{"formula": "GaAl₇N₈", "sg": "Cm, #8", "case": "Sn_{Al} defect, atomically ordered alloy, substitution at the 4b Wyckoff site, 4 neighbouring N atoms, average site–N distance 1.89 Å", "xc": "HSE06", "nearest-neighbour Sn–N distance, charge state +1 [Å]": 2.01, "Sn off-site displacement, q = +1 [Å]": 0.02, "nearest-neighbour Sn–N distance, charge state -1 [Å]": 2.13, "Sn off-site displacement, q = -1 [Å]": 0.11}